First-principles data

## SrCaIn4Sb2As2 (P21/m)
HSE06+D3 results
calculated smallest direct band-gap energy E_g,dir: 0.68 eV
calculated density: 5.94 g/cm3
energy relative to competing phases: 43 meV/atom

## monoclinic AlGeO2N (Cc)
hybrid DFT (HSE06) results
calculated smallest direct band-gap energy E_g,dir: 4.80 eV